{"compound": "wurtzite AlN", "space_group": "P63mc", "system": "Y on Al's site next to Zn on Al's site, charge +1, spin 1, about C1 symmetry, nucleus: N with 2 Al at 1.87 to 1.93 Å, 1 Zn at 1.96 Å and 1 Y at 2.18 Å, with the most spin", "method": "r²SCAN on HSE06 geometries", "remark": "in a test radical the isotropic part was over 25% off the all-electron value", "isotropic part of the nitrogen-14 hyperfine tensor [MHz]": 18.4, "¹⁴N anisotropic hyperfine constant b (A∥ = a + 2b) [MHz]": 12.5}